InTe [No. 12], Pb-for-In substitution (Pb_In) (site 2 of 3), 1/18 substitution; r2SCAN+D3(BJ); a-axis length 18.47 Å; unit cell dimension b 4.338 Å; c lattice constant 11.04 Å; average distance from the impurity site to the 4 nearest atoms 2.999 Å; per-atom volume change ΔV/V0 0.080 %
Y6BiAs2S3 [No. 2], neutral S vacancy (V_S) (site 2 of 2), 36-atom supercell, referenced to the pure elements; PET-MAD-S 1.6 (machine-learned potential); formation energy 4.6 eV
Ti4VGe3 [No. 140]; DFT (r2SCAN); electronic density of states near the Fermi level (within about 0.4 eV) 0.778 states/eV per atom
PbSnS2, film with its surfaces parallel to the (10-10) planes, film thickness ~8 Å, {211}-oriented with respect to the parent cubic axes; DFT (LDA); calculated smallest direct gap 0.337 eV
Zr5RuCo4 [No. 123], (110) surface, slab thickness = 9.0 Å; r2SCAN+rVV10; work function φ 4.1 eV
Tl2ZrBr6 [No. 148]; r2SCAN+rVV10; calculated bandgap 2.9 eV
Ba2PbB6O12 [R-3], Rb substituting for Ba, 1 in 4; DFT-PBEsol; net μ_spin per cell 1 μB; highest spin moment of any atom 0.200 μB
Ga6Al15Si2P19 [No. 1], dopants far apart; optPBE-vdW (remark: doubtful: it includes the strain energy of another functional's geometry); pair association energy (negative favors association) -0.255 eV